At the HSE level, Br3 I5 O6 W4 (P1) (remark: doubtful: it includes the strain energy of another functional's geometry) shows an energy of mixing from W2O3I4 and W2O3Br4 in the C2/m structure of -5.800 meV/atom.